DFT results

| crystal | space group | theory | remark | net spin moment [μ_B/atom] |
|---|---|---|---|---|
| NaCdOF | P4/mmm | r²SCAN | - | 0.00 |
| HfP2Se6 | P4_2/m | r2SCAN+rVV10 | - | 0.00 |
| BaIr5B3 | P-6m2 | r²SCAN | - | 0.00 |
| Ta4Ge | Pmn2_1 | r²SCAN | - | 0.00 |
| Sc2GaTiO5 | P2/c | r2SCAN+U | - | 0.00 |
| Ga2HfTaN5 | Pna2_1 | r²SCAN | - | 0.00 |
| CaY2HfSe6 | Imma | r²SCAN | - | 0.00 |
| GaGe14As | F-43m | r²SCAN | - | 0.00 |
| SrFeAsO | Cmc2_1 | r²SCAN | - | 0.00 |
| Sn2VO5 | C2/c | r2SCAN+U+rVV10 | - | 0.00 |
| VH (vanadium monohydride) | I-4m2 | r²SCAN | - | 0.00 |
| CuMnOSe | Pmmn | r2SCAN+rVV10 | the magnetic order is undecided | 0.00 |
| Cu3Cd2Zn | R-3m | r2SCAN+rVV10 | - | 0.00 |
| Sr2LaCoO5 | Ccce | r2SCAN+U | - | 0.00 |
| rock-salt calcium sulfide | Fm-3m | r²SCAN | - | 0.00 |
| beta-HfB2O5 | - | PBE0 | - | 0.00 |